First-principles data

Calculations on W3Ru3P2 (Pm) with revPBE yield a computed band gap of 0.0 eV. With DFT-PBE, we obtain for a free-standing 2D crystal of ScBiSe2Te a lowest optical phonon at the zone centre (negative if imaginary) of 41.40 cm⁻¹. With DFT (r2SCAN), we obtain for a free-standing 2D crystal of TlGaSSe (remark: doubtful) an ionization potential of 5.2 eV. With BLYP, we obtain for WMo5 (P2/m) a density of states within about 0.2 eV of the Fermi level of 0.613 states/eV per atom. Calculations on Pb5Ge11 (P3m1) (+3% biaxial strain in the (0001) plane, other dimensions held) with PET-OMat-S (machine-learned potential) yield an energy relative to the unstrained cell of 16.12 meV/atom and a mean in-plane stress, positive in tension of 2.720 GPa. Calculations on FeNi2O4 (Fd-3m) ((001) biaxial strain, ε = -0.8%) with PET-OMAD-S (machine-learned potential) yield an energy relative to the unstrained cell of 0.441 meV/atom and a mean in-plane stress, positive in tension of -1.151 GPa. Calculations on hafnium silicate (HfSiO4) (P2) ([010] axis strained uniaxially by -0.75%) with DFT-PBEsol yield an energy relative to the unstrained cell of 0.204 meV/atom and a uniaxial stress, positive in tension of -0.414 GPa. Calculations on WCrSiN (Pmm2) with LDA (VWN) yield a magnetic moment of 0.0 μB/atom. With DFT (LDA), we obtain for PtCu3Al8 (C222) a density of states within about 0.4 eV of the Fermi level of 0.370 states/eV per atom. Calculations on Sr2SnTiO6 (P4/mmm) with WC (remark: doubtful: it includes the strain energy of another functional's geometry) yield a formation energy of -2.8 eV/atom. With GFN1-xTB (tight binding), we obtain for W3MoS8 (P-6m2) ((0001) biaxial strain, ε = -1.5%) a volume of 17 Å³/atom. Calculations on manganese telluride (MnTe) (P63/mmc) with MS2 (remark: not the ground state) yield a magnetic moment of 2.1 μB/atom.